First-principles data

r2SCAN meta-GGA gives Ba2Sr2PdAu2 (space group C2/m) a states at Fermi level with spin-orbit coupling of 0.53 per eV per atom.
r2SCAN meta-GGA predicts that RbNiU2S4 (space group Cmcm) has a sizes of spin moments (with spin-orbit coupling, Ni) of 0.19 μB, a sizes of spin moments (with spin-orbit coupling, U) of 2.08 μB and a net spin moment (with spin-orbit coupling) of 4.77 μB per formula unit.